Simulation summary

crystal, symmetry, method, result
C15H16N2O, Cc, r2SCAN+rVV10, energy separation ΔE to the next valence band 0.26 eV
SrMg7Zn5, Imm2, DFT-r2SCAN, nearest-neighbour Zn–Zn distance 2.72 Å; NN Mg–Zn separation 2.80 Å; nearest-neighbour Mg–Mg distance 2.90 Å; NN Sr–Mg separation 3.35 Å
strontium calcium sulfide (Sr5CaS6), C2/m, GW (G₀W₀@r2SCAN), computed band-gap energy 4.4 eV
CuPSe3, P4_2/mnm, DFT-r2SCAN, C11 30.1 GPa; C12 14.7 GPa; C13 23.1 GPa; C33 69.6 GPa; C44 11.5 GPa; C66 17.9 GPa